{"compound": "tetragonal ordered Hg₀.₅Cd₀.₅Se", "space_group": "No. 115", "method": "r2SCAN+rVV10", "average Bader volume of Hg [Å^3]": 27.2, "average Bader volume of Cd [Å^3]": 22.3, "average Bader volume of Se [Å^3]": 32.6}
{"compound": "ZnMn3O10", "space_group": "P1", "method": "r2SCAN+U+rVV10", "average Bader volume of Zn [Å^3]": 10.7, "average Bader volume of Mn [Å^3]": 6.7, "average Bader volume of O [Å^3]": 13.6}
{"compound": "YAP (yttrium monoaluminate)", "method": "DFT (r2SCAN)", "average Bader volume of Y [Å^3]": 11.7, "average Bader volume of Al [Å^3]": 3.1, "average Bader volume of O [Å^3]": 12.0}
{"compound": "Ca2Zn12Al5", "space_group": "R-3m", "method": "DFT (r2SCAN)", "average Bader volume of Ca [Å^3]": 14.1, "average Bader volume of Zn [Å^3]": 17.8, "average Bader volume of Al [Å^3]": 13.8}
{"compound": "La2CuTe4", "space_group": "P21", "method": "r2SCAN+rVV10", "average Bader volume of La [Å^3]": 22.7, "average Bader volume of Cu [Å^3]": 15.8, "average Bader volume of Te [Å^3]": 37.5}
{"compound": "tetragonal CaLaPd₅Ga₂", "space_group": "No. 123", "method": "DFT (r2SCAN)", "average Bader volume of Ca [Å^3]": 14.0, "average Bader volume of La [Å^3]": 18.5, "average Bader volume of Pd [Å^3]": 20.2, "average Bader volume of Ga [Å^3]": 17.4}
{"compound": "monoclinic Na₃MoN₃", "space_group": "No. 9", "method": "DFT (r2SCAN)", "average Bader volume of Na [Å^3]": 9.3, "average Bader volume of Mo [Å^3]": 12.6, "average Bader volume of N [Å^3]": 21.6}
{"compound": "YCo3Si2", "space_group": "P6/mmm", "method": "DFT (r2SCAN)", "average Bader volume of Y [Å^3]": 14.0, "average Bader volume of Co [Å^3]": 13.7, "average Bader volume of Si [Å^3]": 12.4}
{"compound": "monoclinic Y₂Ir₂Ge", "space_group": "No. 15", "method": "DFT (r2SCAN)", "average Bader volume of Y [Å^3]": 15.2, "average Bader volume of Ir [Å^3]": 25.2, "average Bader volume of Ge [Å^3]": 19.6}
{"compound": "hexagonal LaFe₂Ni₃", "space_group": "No. 191", "method": "DFT (r2SCAN)", "average Bader volume of La [Å^3]": 20.1, "average Bader volume of Fe [Å^3]": 12.7, "average Bader volume of Ni [Å^3]": 14.6}
{"compound": "orthorhombic Y₃Rh", "space_group": "No. 62", "method": "DFT (r2SCAN)", "average Bader volume of Y [Å^3]": 23.6, "average Bader volume of Rh [Å^3]": 38.1}
{"compound": "tetragonal NH₄OCN", "space_group": "No. 129", "method": "r2SCAN+rVV10", "average Bader volume of C [Å^3]": 6.8, "average Bader volume of H [Å^3]": 2.5, "average Bader volume of O [Å^3]": 17.8, "average Bader volume of N [Å^3]": 16.4}